1. ferroelectric Pca2_1 HfO2(001) film sandwiched between Ta(110) electrodes under short-circuit conditions, 8 cation planes thick, bcc Ta strained to fit the film, abrupt single-domain model, polarization counted from cubic fluorite, planes counted from the interface that the polarization points away from: r2SCAN+rVV10 (remark: not checked against measurements) cation ⟨q_Bader⟩ in cation layer 1 2.36 e, cation ⟨q_Bader⟩ in cation layer 2 2.65 e, cation ⟨q_Bader⟩ in cation layer 3 2.65 e, cation ⟨q_Bader⟩ in cation layer 4 2.65 e, cation ⟨q_Bader⟩ in cation layer 5 2.66 e, cation ⟨q_Bader⟩ in cation layer 6 2.66 e
2. a shorted capacitor of wurtzite GaN (0001) between Ru(0001) electrodes, 8 cation planes thick, hcp Ru strained to fit the film, abrupt single-domain model, planes counted from the interface that the polarization points away from: r2SCAN+rVV10 (remark: not checked against measurements) cation ⟨q_Bader⟩ in cation layer 1 1.59 e, cation ⟨q_Bader⟩ in cation layer 2 1.62 e, cation ⟨q_Bader⟩ in cation layer 3 1.62 e, cation ⟨q_Bader⟩ in cation layer 4 1.62 e, cation ⟨q_Bader⟩ in cation layer 5 1.62 e, cation ⟨q_Bader⟩ in cation layer 6 1.62 e
3. ferroelectric Pca2_1 Hf0.5Zr0.5O2(111) film sandwiched between Ru(0001) electrodes under short-circuit conditions, 6 cation planes thick, ordered alloy, hcp Ru strained to fit the film, abrupt single-domain model, polarization counted from cubic fluorite, with La in place of all the outermost cations and 1/2 O removed for each outermost cation at its top interface, polarized away from the top interface, planes counted from the interface that the polarization points away from: r2SCAN+rVV10 (remark: not checked against measurements) cation ⟨q_Bader⟩ in cation layer 1 1.97 e, cation ⟨q_Bader⟩ in cation layer 2 2.67 e, cation ⟨q_Bader⟩ in cation layer 3 2.67 e, cation ⟨q_Bader⟩ in cation layer 4 2.67 e, cation ⟨q_Bader⟩ in cation layer 5 2.67 e, cation ⟨q_Bader⟩ in cation layer 6 2.53 e
4. metal-ferroelectric-metal stack of (001)-oriented P4mm KNbO3 and Al(001) electrodes at zero bias, 16 cation planes thick, ending in NbO2 below and KO above, fcc Al strained to fit the film, abrupt single-domain model, polarized away from the top interface, planes counted from the interface that the polarization points away from: r2SCAN+rVV10 (remark: not checked against measurements; an electrode reconstructed) cation ⟨q_Bader⟩ in cation layer 1 0.78 e, cation ⟨q_Bader⟩ in cation layer 2 2.85 e, cation ⟨q_Bader⟩ in cation layer 3 0.83 e, cation ⟨q_Bader⟩ in cation layer 4 2.86 e, cation ⟨q_Bader⟩ in cation layer 5 0.83 e, cation ⟨q_Bader⟩ in cation layer 6 2.86 e
5. shorted MIM capacitor with a wurtzite GaN(0001) dielectric and Ag(111) electrodes, 8 cation planes thick, fcc Ag strained to fit the film, abrupt single-domain model, planes counted from the interface that the polarization points away from: r2SCAN+rVV10 (remark: not checked against measurements) cation ⟨q_Bader⟩ in cation layer 1 1.60 e, cation ⟨q_Bader⟩ in cation layer 2 1.62 e, cation ⟨q_Bader⟩ in cation layer 3 1.62 e, cation ⟨q_Bader⟩ in cation layer 4 1.62 e, cation ⟨q_Bader⟩ in cation layer 5 1.62 e, cation ⟨q_Bader⟩ in cation layer 6 1.62 e
6. metal-ferroelectric-metal stack of (001)-oriented P4mm BaTiO3 and Ag(001) electrodes at zero bias, 16 cation planes thick, ending in TiO2 below and BaO above, fcc Ag strained to fit the film, abrupt single-domain model, polarized toward the top interface, planes counted from the interface that the polarization points away from: r2SCAN+rVV10 (remark: not checked against measurements) cation ⟨q_Bader⟩ in cation layer 1 2.21 e, cation ⟨q_Bader⟩ in cation layer 2 1.57 e, cation ⟨q_Bader⟩ in cation layer 3 2.28 e, cation ⟨q_Bader⟩ in cation layer 4 1.56 e, cation ⟨q_Bader⟩ in cation layer 5 2.28 e, cation ⟨q_Bader⟩ in cation layer 6 1.56 e
7. tetragonal-phase (P4mm) BaTiO3(001) with SrO-terminated SrIrO3(001) top and bottom contacts shorted together, 17 cation planes thick, ending in TiO2, cubic perovskite SrIrO3 strained to fit the film, abrupt single-domain model, planes counted from the interface that the polarization points away from: r2SCAN+rVV10 (remark: not checked against measurements) cation ⟨q_Bader⟩ in cation layer 1 2.30 e, cation ⟨q_Bader⟩ in cation layer 2 1.56 e, cation ⟨q_Bader⟩ in cation layer 3 2.30 e, cation ⟨q_Bader⟩ in cation layer 4 1.56 e, cation ⟨q_Bader⟩ in cation layer 5 2.30 e, cation ⟨q_Bader⟩ in cation layer 6 1.56 e
8. tetragonal-phase (P4mm) PbTiO3(001) with SrO-terminated SrRuO3(001) top and bottom contacts shorted together, 25 cation planes thick, ending in TiO2, cubic perovskite SrRuO3 strained to fit the film, abrupt single-domain model, planes counted from the interface that the polarization points away from: r2SCAN+rVV10 (remark: not checked against measurements) cation ⟨q_Bader⟩ in cation layer 1 2.30 e, cation ⟨q_Bader⟩ in cation layer 2 1.44 e, cation ⟨q_Bader⟩ in cation layer 3 2.31 e, cation ⟨q_Bader⟩ in cation layer 4 1.44 e, cation ⟨q_Bader⟩ in cation layer 5 2.31 e, cation ⟨q_Bader⟩ in cation layer 6 1.44 e
9. a shorted capacitor of tetragonal (P4mm) PbTiO3 (001) between Co-ended CoAl(001) electrodes, 17 cation planes thick, ending in PbO, CsCl-type CoAl strained to fit the film, abrupt single-domain model, planes counted from the interface that the polarization points away from: r2SCAN+rVV10 (remark: not checked against measurements) cation ⟨q_Bader⟩ in cation layer 1 1.35 e, cation ⟨q_Bader⟩ in cation layer 2 2.30 e, cation ⟨q_Bader⟩ in cation layer 3 1.43 e, cation ⟨q_Bader⟩ in cation layer 4 2.30 e, cation ⟨q_Bader⟩ in cation layer 5 1.43 e, cation ⟨q_Bader⟩ in cation layer 6 2.30 e
10. a shorted capacitor of polar (Pca21) Hf0.5Zr0.5O2 (001) between Si-ended CoSi2(001) electrodes, 6 cation planes thick, ordered alloy, fluorite-type CoSi2 strained to fit the film, abrupt single-domain model, polarization counted from cubic fluorite, planes counted from the interface that the polarization points away from: r2SCAN+rVV10 (remark: not checked against measurements; the electrode is strained by up to 5.1%) cation ⟨q_Bader⟩ in cation layer 1 2.59 e, cation ⟨q_Bader⟩ in cation layer 2 2.67 e, cation ⟨q_Bader⟩ in cation layer 3 2.67 e, cation ⟨q_Bader⟩ in cation layer 4 2.67 e, cation ⟨q_Bader⟩ in cation layer 5 2.66 e, cation ⟨q_Bader⟩ in cation layer 6 2.30 e
11. short-circuited SrNbO3(001)/wurtzite Al0.67Sc0.33N(0001)/SrNbO3(001) capacitor with NbO2-terminated electrodes, 8 cation planes thick, ordered alloy with zigzag chains of the rarer cation, cubic perovskite SrNbO3 strained to fit the film, abrupt single-domain model, polarity named as it started, planes counted from the interface that the polarization points away from: r2SCAN+rVV10 (remark: not checked against measurements; the film didn't stay uniform, so its phase and any polarization are only the starting ones) cation ⟨q_Bader⟩ in cation layer 1 2.22 e, cation ⟨q_Bader⟩ in cation layer 2 2.23 e, cation ⟨q_Bader⟩ in cation layer 3 2.22 e, cation ⟨q_Bader⟩ in cation layer 4 2.23 e, cation ⟨q_Bader⟩ in cation layer 5 2.23 e, cation ⟨q_Bader⟩ in cation layer 6 2.22 e
12. ferroelectric Pca2_1 Hf0.5Zr0.5O2(001) film sandwiched between W(110) electrodes under short-circuit conditions, 8 cation planes thick, ordered alloy, bcc W strained to fit the film, abrupt single-domain model, polarization counted from cubic fluorite, with Ta in place of all the outermost cations and 1/2 O added for each outermost cation at its top interface, polarized toward the top interface, planes counted from the interface that the polarization points away from: r2SCAN+rVV10 (remark: not checked against measurements) cation ⟨q_Bader⟩ in cation layer 1 2.43 e, cation ⟨q_Bader⟩ in cation layer 2 2.67 e, cation ⟨q_Bader⟩ in cation layer 3 2.67 e, cation ⟨q_Bader⟩ in cation layer 4 2.67 e, cation ⟨q_Bader⟩ in cation layer 5 2.67 e, cation ⟨q_Bader⟩ in cation layer 6 2.67 e